- bare W(110) slab, reaction HfCp(NMe2)3 → Hf(C5H5)(NMe2)2* + NMe2* (HfCp(NMe2)3 = (cyclopentadienyl)tris(dimethylamido)hafnium) at a full inhibitor layer of benzenethiol (bound by PhSH → C6H5* + S* + ½ H2; 2.0 per nm²), A = 1.48 nm² per cell: r2SCAN+rVV10 (remark: the inhibitors move aside, over an unknown barrier) Bader charge of the reacting W atom at the transition state 0.35 e, Bader charge of the reacting Hf atom at the transition state 2.28 e, Bader charge of the reacting N atom at the transition state -1.18 e